First-principles data

## Th$_{3}$PN$_{3}$ [R3m], temperature: 600, bands: hse06, carriers: holes, doping: 19
strained cells' stresses (r²SCAN) results
longitudinal modulus, as AMSET was given it: 210 GPa

## Na$_{2}$MgGeO$_{4}$ [Pc]
strained cells' stresses (r²SCAN) results
longitudinal modulus, as AMSET was given it: 118 GPa

## Rb$_{2}$Zn$_{3}$SiAs$_{4}$ [C222]
strained cells' stresses (r²SCAN+rVV10) results
longitudinal modulus, as AMSET was given it: 63 GPa

## BiRuTe [P2$_{1}$/c]
strained cells' stresses (r²SCAN) results
longitudinal modulus, as AMSET was given it: 199 GPa